First-principles data

CrFe4Al3 [P4/mmm] by DFT-r2SCAN → computed band gap 0.00 eV